w-boron nitride, (101̄0) face, thickness t = 6.6 Å by DFT (PBE) → ionization energy 5.80 eV
ordered MoS₁.₅Se₀.₅ (#12) by rev-vdW-DF2 → calculated lowest direct band-gap energy E_dir 1.413 eV
L12 hafnium trialuminide, (111) face, thickness t = 16.4 Å by DFT (PBEsol) → specific surface energy 1.17 J/m2
Sn₂Si₃GeN₈ (#6) by HSE06 hybrid DFT (remark: doubtful: it includes the strain energy of another functional's geometry) → ΔH_mix relative to SnGe₂N₄ (Pm) and SnSi₂N₄ (Pm) -14.40 meV/atom
HfTiNb4Mn2P4 (Pm) by RPBE → total magnetic moment per atom 0.31 μB per atom
gallium aluminum phosphide (Ga₃Al₄P₇) (#160), Sn substituting for P (Sn_{P}) (site 4 of 7), doped with 3.57% tin by DFT (PBEsol) (remark: doubtful: the moment doesn't fit the electron count, so bands are partly filled on this k-mesh) → net magnetic moment of the simulation cell (spin only) 0.556 Bohr magnetons, highest spin moment of any atom 0.068 Bohr magnetons
Al3InGa2P2Sb4 (C2) by r²SCAN+rVV10 (remark: doubtful: it includes the strain energy of another functional's geometry) → ΔH_mix relative to In₂GaPSb₂ (I4̄m2) and Al₂GaPSb₂ (I4̄m2) -0.014 meV/atom
NiAg₃ intermetallic (#221), (111) face, thickness t = 4.5 Å by DFT (PBEsol) → E_vac − E_F 4.85 eV
ordered Zr₀.₅Ti₀.₅O₂ (#12), (100) face, thickness t = 10.1 Å by DFT (PBEsol) → CBM depth below vacuum 4.03 eV
magnesium cadmium zinc oxide (MgCdZnO₃) (#44), (100) face, thickness t = 8.3 Å by DFT (PBEsol) → CBM depth below vacuum 4.53 eV
PbBi intermetallic (#123), (110) face, thickness t = 9.8 Å by DFT (PBEsol) → mean nearest-neighbour distance 3.328 Å, film thickness t from the outermost nuclear positions 7.158 Å, minimum atomic pair distance r_min 3.291 Å
ordered Sn₀.₅Ge₀.₅O₂ (#113), (100) face, thickness t = 9.3 Å by DFT (PBE) → specific surface energy 0.86 J/m2